trigonal YScAl2O6 (P-3m1), +2.4% isotropic strain within the (10-10) plane by DFT-r2SCAN -> energy relative to the unstrained structure 11.79 meV per atom, average in-plane stress (tensile positive) 7.255 GPa
CoCu (C2/m) by DFT-PBEsol -> enthalpy of formation 0.15 eV per atom